DFT results

an unsupported (-101) nanosheet comprising 8 cationic layers of m-ZrO2 (P21/c) (NH groups replacing surface oxygen one for one, 3 per 35 Å² on each face) was studied in r2SCAN on r2SCAN+rVV10 geometries (remark: not checked against measurements; sensitive to the arrangement of H), where its magnitude of the difference between its faces' vacuum levels equals 0.00 eV.
an unsupported (-111) nanosheet comprising 5 cationic layers of m-HfO2 (P21/c) (44 Å² surface cell, 1 NH3 added to each of the top and bottom faces) was studied in r2SCAN on r2SCAN+rVV10 geometries (remark: not checked against measurements; sensitive to the arrangement of H), where its magnitude of the difference between its faces' vacuum levels equals 0.00 eV.
an unsupported (110) nanosheet comprising 8 cationic layers of m-Hf0.5Zr0.5O2 (P21/c) (cations ordered in alternating Hf and Zr planes, 5 H2O per surface, in-plane cell area 38 Å²) was studied in r2SCAN on r2SCAN+rVV10 geometries (remark: not checked against measurements; some molecules are loosely bound and turn easily; sensitive to the arrangement of H), where its magnitude of the difference between its faces' vacuum levels equals 0.24 eV.